formula; space group; system; method; remark; result; measured
alpha-quartz SiO2; -; N atom occupying an O lattice site paired with a P atom occupying a Si lattice site; PBE0; -; (0/1+) defect level above the top of the valence band 2.04 eV; -
BaZn2P2O8; No. 14; K atom occupying a Ba lattice site, under the most favorable growth conditions for the defect; r2SCAN with HSE06 band edges; further charges may be stable; formation energy for EF in the middle of the band gap -0.27 eV; -
In2MoO10Te2; No. 14; interstitial O, under the most favorable growth conditions for the defect; r2SCAN+rVV10 with HSE06 band edges; -; formation energy for EF in the middle of the band gap 2.94 eV; -
BaS2; No. 15; neutral Ba vacancy defect, Ba-rich; r2SCAN+rVV10; -; change in total magnetic moment 0.0 μB; -
Mg2BrCl3; No. 166; Mg vacancy defect, 3a (0, 0, 0); r2SCAN+rVV10 with HSE06 band edges; -; full width at half maximum of the emission band at room temperature for electron capture at charge -1 0.71 eV; -
VTi2Sr3O9(100) surface; No. 12; a half layer of O termination above SrTi; r2SCAN+U; -; magnetization integrated within the sphere around each topmost V atom 0.71 μB; -
AlInAg2Se4; No. 82; H interstitial; HSE; -; "(1-/1+) defect level above the top of the valence band 1.42 eV; (1-/1+) defect level below the bottom of the conduction band 0.18 eV"; -
Cd3Se2S; No. 9; Se vacancy defect, 4a (0.38, 0.08, 0.13); HSE; -; "(0/2+) defect level above the top of the valence band 1.24 eV; (0/2+) defect level below the bottom of the conduction band 0.45 eV"; -
kukharenkoite-(La) (Ba2LaC3O9F); -; (013) slab, F termination above 4 O; r²SCAN; -; out-of-plane displacement of outer fluorine atoms (positive away from the slab centre) -0.44 angstrom; -
PdLi3(110) surface; No. 225; PdLi3 termination above PdLi3; r²SCAN; -; surface energy γ 0.7 J/m^2; -
TbAl2Si2; P-3m1; (0001) surface, ending in Al over Si; r²SCAN; -; out-of-plane displacement of outer aluminum atoms (positive away from the slab centre) -0.13 angstrom; -
MoO3; No. 176; W atom occupying a Mo lattice site; r2SCAN with HSE06 band edges; further charges may be stable; "(0/1+) defect level above the top of the valence band 0.96 eV; (0/1+) defect level below the bottom of the conduction band 3.36 eV"; -
SrAu2S2; I41/amd; Li on Sr's site; HSE; -; "(1-/0) defect level above the top of the valence band 0.05 eV; (1-/0) defect level below the bottom of the conduction band 2.37 eV"; -
Cd4TeSe2S; No. 121; F atom occupying a Se lattice site; r2SCAN+rVV10 with HSE06 band edges; further charges may be stable; "(1-/1+) defect level above the top of the valence band 1.49 eV; (1-/1+) defect level below the bottom of the conduction band 0.07 eV"; -
stannite-type SnZnCu2Se4; -; F atom occupying a Se lattice site, under the most favorable growth conditions for the defect; r2SCAN with HSE06 band edges; further charges may be stable; formation energy for EF in the middle of the band gap 1.32 eV; -
orthorhombic Sr2Si; No. 62; N atom occupying a Si lattice site; r2SCAN with HSE06 band edges; -; "(0/1+) defect level above the top of the valence band 0.64 eV; (0/1+) defect level below the bottom of the conduction band 0.18 eV"; -
Mg3Te2Se; Cc; Eu on Mg's site, site 4a at 0 0.07 0, in the growth that favours it most; r2SCAN+rVV10 with HSE06 band edges; -; "defect formation energy at the valence band maximum (q = +1) 0.52 eV; defect formation energy at the valence band maximum (q = 0) 1.15 eV; defect formation energy at the valence band maximum (q = -1) 4.76 eV"; -
MnCoGe; Pnma; dilute W solute; r²SCAN; it replaces Mn; "dissolution energy at saturation 0.71 eV; solute misfit volume 3.2 Å³ per solute atom; magnetic moment of the solute atom 0.4 μB"; -
MgGeN2; No. 8; Mg antisite on the Ge site, 2a (0.75, 0, 0.27); r2SCAN with HSE06 band edges; further charges may be stable; "ZPL (e⁻ capture at q = -1) 1.68 eV; relaxation energy for electron capture in charge state -1 0.55 eV; mean phonon energy ħω for electron capture at q = -1 62 meV; lower bound on the Huang–Rhys factor S for electron capture in charge state -1 8.8; classical barrier for nonradiative electron capture in the -1 charge state 0.58 eV; emission peak energy for radiative electron capture in charge state -1 1.13 eV"; -
ScYTe3(10-2) surface; No. 11; Te termination above YTe, Sc and Te, from the bulk band edges; r2SCAN+rVV10; -; VBM depth below vacuum 5.8 eV; -
CuNa2KO2(110) surface; No. 107; a half layer of Na termination above KCuO2, from the bulk band edges; r²SCAN; -; E_vac − E_CBM -0.1 eV; -
Ti2Al5NaO12; No. 55; -; r²SCAN; -; "convex hull distance ΔE_hull 0.0 meV per atom; crystal binding energy relative to isolated atoms 6.36 eV atom⁻¹; density ρ 3.64 g/cm^3"; density = 3.6 g/cm³ (single crystal, X-ray density, Weissenberg X-ray diffraction)
C14H14CuN4O8(01-1) surface; No. 2; H termination above H (out of CH), C (out of CH), O, H (out of CH), CN, C (out of CH) and CH, from the bulk band edges; HSE; -; E_vac − E_CBM 1.9 eV; -
ZrHfO4; -; neutral O vacancy defect (on the site with bonds of Zr 2.13, Hf 2.13, Hf 2.25, Zr 2.26 Å), ordered ferroelectric, q=0; CCSD(T) embedded in RPA+; this method missed its lab check; formation energy E_f for μ = ½E(isolated O2) 6.84 eV; -